When a surface Ti atom (bonded to 8 Si, and to O and C of the adsorbate; level with the adsorbate-free surface's top heavy atom) beside intact adsorbed Mo(CO)6 on clean C54-TiSi2(001) slab (areal coverage of 0.64 per square nanometer) is calculated with r2SCAN+rVV10 (remark: the thin slab distorts; the surface is metastable, as it has a lower form; at best metastable, as a reacted form is lower), the shortest Ti-Si bond distance is 2.61 Å, the longest Ti-Si bond distance is 2.92 Å, the titanium–oxygen bond distance to the adsorbate is 2.18 Å and the titanium–carbon bond distance to the adsorbate is 2.38 Å.